DFT results

- Sr₆ScCr(BO₃)₆ (R3̄): r²SCAN+U ΔEf -3.1 eV atom⁻¹
- MgTiN₂ (R3̄m): DFT-r2SCAN ΔEf -1.6 eV atom⁻¹